When C2H3P [Cmc2_1] is calculated with RS-DDH+SOC, the computed band gap is 6.19 eV.